DFT results

Formula & Space group & Functional & Mass density [g/cm³] \\
\hline
Pt3Ge & Imma & DFT (r2SCAN) & 17.8 \\
Tb₆CoTe₂ & Pmc2₁ & r2SCAN+rVV10 & 8.92 \\